Formula & Symmetry & Case & Theory & Remark & Result \\
\hline
cyclo[CCH2CH2CHCHCHCH2CH]_ad + O_ad → cyclo[CCCH2CH2CHCHCHCH2]_ad + OH_ad on the (211) surface of Rh & - & - & optB88-vdW//rev-vdW-DF2 & the same calculation in rev-vdW-DF2 missed its lab check & activation barrier from reactants adsorbed at infinite separation 0.97 eV \\
methylated amorphous SiO2 with 2.8 Si-CH3/nm² and 1.4 OH/nm² (model of SiOCH) & - & MoF6 adsorbed, 1.45 nm² supercell & rev-vdW-DF2//r²SCAN+rVV10 & not checked against measurements; one patch of a glass that a learned potential made; the slab may have a lower form & molecular adsorption energy (negative if bound) -0.40 eV \\
gaseous 1-methylcyclopentadiene (MeCpH) & - & C atom (bonded to H and 2 C; C-C 1.35 to 1.50 Å), isolated-molecule calculation & r²SCAN on r²SCAN+rVV10 geometries & - & net Bader charge of the carbon atom in the ground state -0.06 e; C Bader charge (core-hole state, incl. hole charge) -1.18 e \\
O2-for-Se substitution in a free-standing octahedral (1T) PtSe2 monolayer & - & - & dielectric-dependent range-separated hybrid r²SCAN & the same atoms are lower as another defect; such values missed their lab check & charge-state transition level (0/-1) referenced to the VBM 2.32 eV; charge-state transition level (0/-1) under the CBM 0.15 eV; ε(0/-1) vs. vacuum -4.12 eV \\
NiW2P3 & #12 & r²SCAN geometry, b < c < a setting & GGA-PBEsol & - & average Fermi velocity 3.45 ×10⁵ m/s \\
amorphous In-Ga-Zn oxide (In:Ga:Zn = 5:1:6) & - & O atom (bonded to 1 Ga and 2 Zn at 1.82 to 1.95 Å), defect-free, quenched sample 2 & HSE06 on r²SCAN geometries & such values missed their lab check; a learned potential made the glass & electric quadrupole coupling constant C_Q of the O-17 nucleus 4.18 MHz \\
amorphous In-Ga-Zn oxide (In:Ga:Zn = 1:3:2) & - & O atom (bonded to 2 Ga and 1 Zn at 1.84 to 1.96 Å), defect-free, quenched sample 2 & r²SCAN with semicore states & such values missed their lab check; a learned potential made the glass & electric quadrupole coupling constant C_Q of the O-17 nucleus 5.59 MHz \\
gas-phase conversion of SiHCl3 to SiHCl2N(CH3)2 via protonolysis by HN(CH3)2 with release of HCl & - & - & PBE0-D3(BJ)//ωB97X-D3(BJ) & the same calculation in ωB97M-V missed its lab check on activation energies; the saddle lies below the separated products & ΔH‡(298 K) relative to separated reactants on the singlet surface 7.7 kJ mol⁻¹ \\
CaF2(111) & - & ligand transfer F* + Al(CH3)3 → CH3* + AlF(CH3)2, which hands CH3 to a top Ca atom (originally bonded to 7 F), 1.52 nm² cell & HSE06-D3(BJ)//r²SCAN+rVV10 & r2SCAN+rVV10 missed its lab check on barriers; no saddle was found; the barrier may be largely the molecule's release from another site; the ligand ends on another atom & reaction barrier with respect to the adsorbed reactant 2.70 eV \\
F-43m InP host with silicon incorporated at 3.7% of the phosphorus lattice positions (7.3×10²⁰ cm⁻³) & - & periodic dopant array, charge state q = 0, cell fixed to the undoped r2SCAN+rVV10 lattice, no SOC & HSE06 on r²SCAN geometries & this method missed its lab check & band-filling shift of the absorption edge for as many holes in the rigid bands of the dopant-free host 0.382 eV; optical m* (undoped host, RBA, same hole density p) 0.500 mₑ; unscreened plasma frequency ħω_p (rigid-band model of the undoped host, same hole density) 1.42 eV \\
Mo adatom on Mo(110) (bcc) & - & ideal, unreconstructed surface & r²SCAN & this method missed its lab check & migration barrier along [001] 0.58 eV; E_a (E_f + E_m) for diffusion along [001] 1.76 eV; diffusion barrier E_m perpendicular to [001] 0.58 eV; activation energy Q for diffusion across the [001] direction, including formation and migration 1.76 eV \\
Ge(SiH3)2(OH)-H in aqueous solution & - & starting species, no attack yet on the dash-marked bond & ωB97M-V/SMD//B3LYP-D4 & - & Ge(central)–H(leaving) Wiberg index 0.95; partial charge on the central Ge from IAO population analysis 0.50 e; IAO partial charge of the leaving hydrogen atom -0.08 e; orbital energy of the HOMO -9.269 eV; E(LUMO) (may correspond to a diffuse state) 0.856 eV \\
amorphous In-Zn oxide (In:Zn = 1:2) & - & Zn atom (bonded to 3 O; 2.83 Å from the defect) at interstitial H (charge -1; as H on metal; nearest metals Zn at 1.6 Å, In at 1.9 Å, Zn at 2.7 Å, Zn at 2.8 Å and Zn at 2.8 Å) & r²SCAN & not checked against measurements; a learned potential made the glass; the structure isn't a minimum in HSE06; usually not the lowest form at this charge; without the cell's charged background, about 0.2 eV higher per unit of positive charge; with the core hole its sign may differ & Zn 1s BE shift (initial state only) vs. mean Zn BE of the defect-free film 0.91 eV; Zn 1s binding energy shift without final-state effects, relative to the same atom in the absence of the defect 0.14 eV \\
gold interstitial in amorphous As2Se3 & - & net charge +1, Fermi energy at midgap, cell average over ground-state sites & r²SCAN & not checked against measurements; a learned potential made the glass; the guest binds to a flaw of the glass in some cells & solution energy with respect to elemental bulk Au 0.28 eV; solution energy relative to an isolated Au atom -3.15 eV \\
O interstitial in 1:1:2 (In:Ga:Zn) amorphous In-Ga-Zn oxide & - & at a site where it rests at charge 0 as a peroxide ion, with O bonded to Ga at 2.14 Å, Zn at 2.16 Å, In at 2.22 Å, and O bonded to Ga at 1.91 Å, Zn at 2.10 Å, Zn at 2.11 Å & HSE & a learned potential made the glass; not checked against measurements, and a related check on crystals missed; one site in one model & charge-state transition level (0/-2) referenced to the VBM 1.53 eV \\
amorphous Ga-Zn-O with Ga:Zn = 1:5 & - & O atom (bonded to 1 Ga and 3 Zn; 3.86 Å from the defect) at an O vacancy (charge +2; the missing O was bonded to 1 Ga and 2 Zn; nearest metals Zn at 2.3 Å, Zn at 2.6 Å, Zn at 2.7 Å, Zn at 2.7 Å and Ga at 3.1 Å) & LAK on r²SCAN geometries & such values missed their lab check; a learned potential made the glass; includes a lasting rearrangement of the glass & electric quadrupole coupling constant C_Q of the O-17 nucleus -2.56 MHz \\